- Sr2SiO4 (010) in No. 70, t_film = 5.1 Å: DFT-HSE06 γ_surf 0.6 J m-2
- Pt3Pd2Zn4 (11-20) in No. 164, t_film = 4.3 Å: PET-MAD-S 1.6 (machine-learned potential) γ_surf 1.4 J m-2
- PbSn2Te3 in Immm, (100) surface, 6.7 Å film: HSEsol+SOC (remark: doubtful: it includes the strain energy of another functional's geometry) γ_surf 0.5 J m-2
- LaYBC2 (100) in No. 107, t_film = 5.6 Å: DFT-HSE06 (remark: doubtful: it includes the strain energy of another functional's geometry) γ_surf 1.7 J m-2
- Ir3Ni (11-20) in No. 187, t_film = 5.4 Å: MACE-MPA-0 (machine-learned potential) γ_surf 2.7 J m-2
- rock salt GaTe (110) in No. 225, t_film = 6.1 Å: MACE-MPA-0 (machine-learned potential) γ_surf 0.4 J m-2
- Sr2Ta2O7 in C2/m, (110) surface, 5.6 Å film: DFT-HSE06 γ_surf 0.6 J m-2
- Ga3AlP2Sb2 (11-20) in No. 156, t_film = 4.1 Å: PET-OMAD-S (machine-learned potential) γ_surf 0.5 J m-2
- Ca6ZnAl (100) in No. 139, t_film = 5.3 Å: PET-OMat-S (machine-learned potential) γ_surf 0.5 J m-2
- CsAuSe3 (001) in No. 15, t_film = 14.1 Å: BLYP (remark: doubtful: it includes the strain energy of another functional's geometry) γ_surf 0.1 J m-2
- IrNiCu2 (110) in No. 99, t_film = 3.7 Å: HSE12s (remark: doubtful: it includes the strain energy of another functional's geometry) γ_surf 1.2 J m-2
- ScZnIn2 in Cmcm, (001) surface, 5.0 Å film: mBEEF (remark: doubtful: it includes the strain energy of another functional's geometry) γ_surf 0.7 J m-2
- RaZnPF (100) in No. 129, t_film = 8.3 Å: r²SCAN+D4 γ_surf 0.7 J m-2
- NaO (11-20) in No. 194, t_film = 5.5 Å: MACE-MPA-0 (machine-learned potential) γ_surf 0.7 J m-2
- ScFeSi (100) in No. 139, t_film = 7.7 Å: DFT-r2SCAN (remark: doubtful) γ_surf 1.9 J m-2
- TiB (100) in No. 63, t_film = 6.5 Å: HSEsol (remark: doubtful: it includes the strain energy of another functional's geometry) γ_surf 3.7 J m-2
- Na4UO5 in I4/m, (001) surface, 4.6 Å film: PBEsol+U (remark: doubtful: it includes the strain energy of another functional's geometry) γ_surf 0.5 J m-2
- LuZnSn2 (100) in No. 129, t_film = 8.5 Å: DFT-HSE06 (remark: doubtful: it includes the strain energy of another functional's geometry) γ_surf 0.9 J m-2
- NbWMo4 (100) in No. 35, t_film = 6.3 Å: DFT-r2SCAN γ_surf 3.5 J m-2
- Co3Pt4Cu (110) in No. 123, t_film = 5.7 Å: DFT-HSE06 (remark: doubtful: it includes the strain energy of another functional's geometry) γ_surf 1.8 J m-2
- MgSc2Pd3 (101) in No. 123, t_film = 9.3 Å: BLYP (remark: doubtful: it includes the strain energy of another functional's geometry) γ_surf 1.1 J m-2
- Ca2PF (010) in No. 59, t_film = 10.6 Å: optB88-vdW γ_surf 1.0 J m-2
- CaMg2S3 in P-3m1, (11-20) surface, 9.4 Å film: DFT (LDA) (remark: doubtful: it includes the strain energy of another functional's geometry) γ_surf 1.1 J m-2
- TiAl2 in P63/mmc, (10-10) surface, 13.2 Å film: PET-OMAD-S (machine-learned potential) γ_surf 1.6 J m-2
- K2PbSnAs2 in P3m1, (11-20) surface, 4.2 Å film: DFT-PBEsol γ_surf 0.4 J m-2
- Zr2ZnIn (110) in No. 47, t_film = 9.9 Å: DFT (LDA) (remark: doubtful: it includes the strain energy of another functional's geometry) γ_surf 1.7 J m-2
- PdNi2 (10-11) in No. 164, t_film = 8.8 Å: DFT-r2SCAN γ_surf 1.9 J m-2
- BaSrPBr in R3m, (11-20) surface, 6.8 Å film: DFT-HSE06 γ_surf 0.7 J m-2
- AuAgCuIn (11-20) in No. 156, t_film = 6.0 Å: DFT-HSE06 (remark: doubtful: it includes the strain energy of another functional's geometry) γ_surf 0.7 J m-2
- Sr2GaNbO6 (100) in No. 87, t_film = 8.3 Å: N12 (remark: doubtful: it includes the strain energy of another functional's geometry) γ_surf 1.1 J m-2
- YScAuAg in F-43m, (110) surface, 4.9 Å film: PET-MAD-S 1.6 (machine-learned potential) γ_surf 1.0 J m-2
- Sc5Pd4Al (110) in No. 123, t_film = 7.0 Å: MACE-MPA-0 (machine-learned potential) γ_surf 1.1 J m-2